Calculated properties

According to r2SCAN, Ca3MgIn in Cmcm, No. 63 has a N_3d(E_F) of Ca in states/(eV·Ca atom) of 0.51, a N_5s(E_F) of In in states/(eV·In atom) of 0.014 and a N_5p(E_F) of In in states/(eV·In atom) of 0.64. According to r2SCAN, Sr2GaSn6 in Amm2, No. 38 has a N_4d(E_F) of Sr in states/(eV·Sr atom) of 0.23, a N_4s(E_F) of Ga in states/(eV·Ga atom) of 0.058, a N_4p(E_F) of Ga in states/(eV·Ga atom) of 0.12, a N_5s(E_F) of Sn in states/(eV·Sn atom) of 0.045 and a N_5p(E_F) of Sn in states/(eV·Sn atom) of 0.27. At the r2SCAN level, NiRhAl2 in P4/mmm, No. 123 shows a N_3d(E_F) of Ni in states/(eV·Ni atom) of 0.56, a N_4d(E_F) of Rh in states/(eV·Rh atom) of 0.39 and a N_3p(E_F) of Al in states/(eV·Al atom) of 0.21. At the r2SCAN level, Sc2CoPd in P4/mmm, No. 123 shows a N_3d(E_F) of Sc in states/(eV·Sc atom) of 0.41, a N_3d(E_F) of Co in states/(eV·Co atom) of 0.14 and a N_4d(E_F) of Pd in states/(eV·Pd atom) of 0.11. At the r2SCAN level, Mg6RhCu5 in Cmmm, No. 65 shows a N_4d(E_F) of Rh in states/(eV·Rh atom) of 0.54 and a N_3d(E_F) of Cu in states/(eV·Cu atom) of 0.066. According to r²SCAN+U, CoRuO4 in I41md, No. 109 has a N_3d(E_F) of Co in states/(eV·Co atom) of 0.22, a N_4d(E_F) of Ru in states/(eV·Ru atom) of 1.17 and a N_2p(E_F) of O in states/(eV·O atom) of 0.24. According to r2SCAN, ScTiPt6 in P4/mmm, No. 123 has a N_3d(E_F) of Sc in states/(eV·Sc atom) of 0.065, a N_3d(E_F) of Ti in states/(eV·Ti atom) of 0.14 and a N_5d(E_F) of Pt in states/(eV·Pt atom) of 0.51. At the r2SCAN level, SrCo5As3 in Cmcm, No. 63 shows a N_4d(E_F) of Sr in states/(eV·Sr atom) of 0.19, a N_3d(E_F) of Co in states/(eV·Co atom) of 0.59, a N_4s(E_F) of As in states/(eV·As atom) of 0.017 and a N_4p(E_F) of As in states/(eV·As atom) of 0.17. According to r2SCAN, Au8Zn in I4/mmm, No. 139 has a N_5d(E_F) of Au in states/(eV·Au atom) of 0.098 and a N_3d(E_F) of Zn in states/(eV·Zn atom) of 0.004. According to r2SCAN, MgPt2 in Pnma, No. 62 has a N_5d(E_F) of Pt in states/(eV·Pt atom) of 0.49. At the r2SCAN level, Ir3PtGe4 in Pm shows a N_5d(E_F) of Ir in states/(eV·Ir atom) of 0.39, a N_5d(E_F) of Pt in states/(eV·Pt atom) of 0.17, a N_4s(E_F) of Ge in states/(eV·Ge atom) of 0.039 and a N_4p(E_F) of Ge in states/(eV·Ge atom) of 0.22. At the r2SCAN level, Mn4Pd15Au in P4/mmm shows a N_3d(E_F) of Mn in states/(eV·Mn atom) of 0.19, a N_4d(E_F) of Pd in states/(eV·Pd atom) of 0.90 and a N_5d(E_F) of Au in states/(eV·Au atom) of 0.17. According to r2SCAN, ordered Hf0.5Zr1.5Ni in Fmm2, No. 42 has a N_5d(E_F) of Hf in states/(eV·Hf atom) of 0.93, a N_4d(E_F) of Zr in states/(eV·Zr atom) of 0.86 and a N_3d(E_F) of Ni in states/(eV·Ni atom) of 0.34. According to r2SCAN, Ti2Cd in I4/mmm, No. 139 has a N_3d(E_F) of Ti in states/(eV·Ti atom) of 0.68 and a N_4d(E_F) of Cd in states/(eV·Cd atom) of 0.007. At the r2SCAN level, YScSeS in R3m shows a N_4d(E_F) of Y in states/(eV·Y atom) of 0.21, a N_3d(E_F) of Sc in states/(eV·Sc atom) of 0.26, a N_4p(E_F) of Se in states/(eV·Se atom) of 0.016 and a N_3p(E_F) of S in states/(eV·S atom) of 0.014. According to r2SCAN, CrPt5 in P-62m, No. 189 has a N_3d(E_F) of Cr in states/(eV·Cr atom) of 1.20 and a N_5d(E_F) of Pt in states/(eV·Pt atom) of 1.09. According to r²SCAN+U, Ce4SiBr6 in Pbam, No. 55 has a N_5d(E_F) of Ce in states/(eV·Ce atom) of 0.67, a N_4f(E_F) of Ce in states/(eV·Ce atom) of 0.10, a N_3p(E_F) of Si in states/(eV·Si atom) of 0.031 and a N_4p(E_F) of Br in states/(eV·Br atom) of 0.025. According to r2SCAN, Mg5Pd2Sn2 in Cmce, No. 64 has a N_4d(E_F) of Pd in states/(eV·Pd atom) of 0.18, a N_5s(E_F) of Sn in states/(eV·Sn atom) of 0.072 and a N_5p(E_F) of Sn in states/(eV·Sn atom) of 0.51. At the r2SCAN level, LaNbGe in P4/nmm, No. 129 shows a N_5d(E_F) of La in states/(eV·La atom) of 0.59, a N_4f(E_F) of La in states/(eV·La atom) of 0.049, a N_4d(E_F) of Nb in states/(eV·Nb atom) of 0.54, a N_4s(E_F) of Ge in states/(eV·Ge atom) of 0.005 and a N_4p(E_F) of Ge in states/(eV·Ge atom) of 0.14. At the r2SCAN level, Y4MgSe5 in I4/m, No. 87 shows a N_4d(E_F) of Y in states/(eV·Y atom) of 0.80 and a N_4p(E_F) of Se in states/(eV·Se atom) of 0.064. According to r2SCAN, ordered Ti2In0.5Al0.5 in C2/m, No. 12 has a N_3d(E_F) of Ti in states/(eV·Ti atom) of 0.54, a N_5s(E_F) of In in states/(eV·In atom) of 0.014, a N_5p(E_F) of In in states/(eV·In atom) of 0.14 and a N_3p(E_F) of Al in states/(eV·Al atom) of 0.19. According to r2SCAN, Y2Pd6Ge in P-3m1 has a N_4d(E_F) of Y in states/(eV·Y atom) of 0.35, a N_4d(E_F) of Pd in states/(eV·Pd atom) of 0.21, a N_4s(E_F) of Ge in states/(eV·Ge atom) of 0.053 and a N_4p(E_F) of Ge in states/(eV·Ge atom) of 0.75. At the r2SCAN level, Ti5CrSb2 in I4/mcm, No. 140 shows a N_3d(E_F) of Ti in states/(eV·Ti atom) of 0.92, a N_3d(E_F) of Cr in states/(eV·Cr atom) of 0.48, a N_5s(E_F) of Sb in states/(eV·Sb atom) of 0.008 and a N_5p(E_F) of Sb in states/(eV·Sb atom) of 0.064. At the r2SCAN level, Ca2Fe3Al9 in C2/c shows a N_3d(E_F) of Ca in states/(eV·Ca atom) of 0.39, a N_3d(E_F) of Fe in states/(eV·Fe atom) of 1.08 and a N_3p(E_F) of Al in states/(eV·Al atom) of 0.21. According to r2SCAN, LaYMgIn in F-43m, No. 216 has a N_5d(E_F) of La in states/(eV·La atom) of 1.09, a N_4f(E_F) of La in states/(eV·La atom) of 0.098, a N_4d(E_F) of Y in states/(eV·Y atom) of 1.20, a N_5s(E_F) of In in states/(eV·In atom) of 0.026 and a N_5p(E_F) of In in states/(eV·In atom) of 0.079. According to r2SCAN, NiCu in Pmmn, No. 59 has a N_3d(E_F) of Ni in states/(eV·Ni atom) of 1.76 and a N_3d(E_F) of Cu in states/(eV·Cu atom) of 0.19. At the r2SCAN level, BaScAu in P4/nmm shows a N_5d(E_F) of Ba in states/(eV·Ba atom) of 1.50, a N_3d(E_F) of Sc in states/(eV·Sc atom) of 1.26 and a N_5d(E_F) of Au in states/(eV·Au atom) of 0.059. According to r2SCAN, Pd3Pt3Al2 in Pmmm, No. 47 has a N_4d(E_F) of Pd in states/(eV·Pd atom) of 0.88, a N_5d(E_F) of Pt in states/(eV·Pt atom) of 0.88 and a N_3p(E_F) of Al in states/(eV·Al atom) of 0.11. At the r2SCAN level, TaVW6 in P4/mmm, No. 123 shows a N_5d(E_F) of Ta in states/(eV·Ta atom) of 0.24, a N_3d(E_F) of V in states/(eV·V atom) of 0.39 and a N_5d(E_F) of W in states/(eV·W atom) of 0.28. According to r2SCAN, La3NiGa3 in C2/m, No. 12 has a N_5d(E_F) of La in states/(eV·La atom) of 0.81, a N_4f(E_F) of La in states/(eV·La atom) of 0.087, a N_3d(E_F) of Ni in states/(eV·Ni atom) of 0.52, a N_4s(E_F) of Ga in states/(eV·Ga atom) of 0.029 and a N_4p(E_F) of Ga in states/(eV·Ga atom) of 0.58. At the r2SCAN level, VMo14Cr in P4/mmm, No. 123 shows a N_3d(E_F) of V in states/(eV·V atom) of 0.61, a N_4d(E_F) of Mo in states/(eV·Mo atom) of 0.38 and a N_3d(E_F) of Cr in states/(eV·Cr atom) of 0.72. At the r2SCAN level, TbWC2 in Pnma shows a N_5d(E_F) of Tb in states/(eV·Tb atom) of 0.28, a N_5d(E_F) of W in states/(eV·W atom) of 0.48 and a N_2p(E_F) of C in states/(eV·C atom) of 0.15.